1. LaPtAuSi$_2$ (100) (space group P4/nmm), 12.9 Å thick layer: r²SCAN work function Φ 4.12 eV
2. Cu2HfSe3 (space group P21/m): MACE-MPA-0+D3(BJ) (machine-learned potential) (remark: without LO-TO splitting) highest optical phonon frequency at Γ 240 cm^-1
3. Sc2InN3 (space group Pmmn), (100) surface, 9.6 Å film: r²SCAN surface energy per unit area 2.46 J/m^2
4. Au$_2$Sb (0001) (space group P6$_3$/mmc), 17.1 Å thick layer: r²SCAN work function Φ 4.67 eV